Calculations on W3Co20B6 (Fm-3m, no. 225) with r²SCAN yield a mean Bader basin volume (W) of 13.6 Å³, a mean Bader basin volume (Co) of 10.0 Å³ and a mean Bader basin volume (B) of 7.3 Å³.
Calculations on Ag4Ni2F9 (C2/c, no. 15) with r2SCAN+U yield a mean Bader basin volume (Ag) of 18.2 Å³, a mean Bader basin volume (Ni) of 9.0 Å³ and a mean Bader basin volume (F) of 13.3 Å³.
Calculations on Tb2Au2In (P4/mbm, no. 127) with r²SCAN yield a mean Bader basin volume (Tb) of 17.2 Å³, a mean Bader basin volume (Au) of 27.4 Å³ and a mean Bader basin volume (In) of 27.9 Å³.
With r2SCAN+rVV10, we obtain for C7H5Cl2FN2O3 (P-1) a mean Bader basin volume (C) of 7.0 Å³, a mean Bader basin volume (H) of 3.8 Å³, a mean Bader basin volume (O) of 15.5 Å³, a mean Bader basin volume (N) of 15.3 Å³, a mean Bader basin volume (Cl) of 28.5 Å³ and a mean Bader basin volume (F) of 15.1 Å³.
With r²SCAN, we obtain for La12MgAl3 (P4/mmm) a mean Bader basin volume (La) of 30.6 Å³, a mean Bader basin volume (Mg) of 30.0 Å³ and a mean Bader basin volume (Al) of 36.6 Å³.
With r²SCAN, we obtain for Ba3Ru4Ga4 (I-43m, no. 217) a mean Bader basin volume (Ba) of 26.1 Å³, a mean Bader basin volume (Ru) of 21.3 Å³ and a mean Bader basin volume (Ga) of 21.1 Å³.
With r²SCAN, we obtain for Sc5As2P2 (Cmce, no. 64) a mean Bader basin volume (Sc) of 11.5 Å³, a mean Bader basin volume (As) of 30.7 Å³ and a mean Bader basin volume (P) of 25.6 Å³.
Calculations on Sc2Mn3 (Cmce, no. 64) with r²SCAN yield a mean Bader basin volume (Sc) of 13.0 Å³ and a mean Bader basin volume (Mn) of 21.9 Å³.
Calculations on ScHfIrAu (P4mm) with r²SCAN yield a mean Bader basin volume (Sc) of 10.5 Å³, a mean Bader basin volume (Hf) of 13.0 Å³, a mean Bader basin volume (Ir) of 24.5 Å³ and a mean Bader basin volume (Au) of 24.9 Å³.
With r²SCAN, we obtain for Sc2CrHfS6 (R3, no. 146) a mean Bader basin volume (Sc) of 10.2 Å³, a mean Bader basin volume (Cr) of 11.3 Å³, a mean Bader basin volume (Hf) of 12.4 Å³ and a mean Bader basin volume (S) of 26.9 Å³.
With r²SCAN, we obtain for EuSi(PO4)2 (C2/m, no. 12) a mean Bader basin volume (Eu) of 19.0 Å³, a mean Bader basin volume (Si) of 2.4 Å³, a mean Bader basin volume (P) of 2.7 Å³ and a mean Bader basin volume (O) of 14.1 Å³.
With r2SCAN+rVV10, we obtain for TlICl (I4/mmm, no. 139) a mean Bader basin volume (Tl) of 30.7 Å³, a mean Bader basin volume (I) of 45.0 Å³ and a mean Bader basin volume (Cl) of 28.9 Å³.
With r²SCAN, we obtain for TlPaTeO6 (P-31c, no. 163) a mean Bader basin volume (Tl) of 32.1 Å³, a mean Bader basin volume (Pa) of 17.0 Å³, a mean Bader basin volume (Te) of 8.7 Å³ and a mean Bader basin volume (O) of 17.2 Å³.
With r²SCAN, we obtain for La3Ga3Si2 (Cmcm, no. 63) a mean Bader basin volume (La) of 24.5 Å³, a mean Bader basin volume (Ga) of 23.5 Å³ and a mean Bader basin volume (Si) of 24.7 Å³.
With r²SCAN, we obtain for IrPt5 (C2/m, no. 12) a mean Bader basin volume (Ir) of 14.7 Å³ and a mean Bader basin volume (Pt) of 15.2 Å³.
Calculations on NbW3(PO4)6 (P1, no. 1) with r2SCAN+U yield a mean Bader basin volume (Nb) of 8.9 Å³, a mean Bader basin volume (W) of 10.8 Å³, a mean Bader basin volume (P) of 2.8 Å³ and a mean Bader basin volume (O) of 16.2 Å³.